HP3-SiS2, substitutional Se impurity at the Si site (Se_Si), 1 out of 8; SevenNet-0 (machine-learned potential); substitution energy: 3.0 eV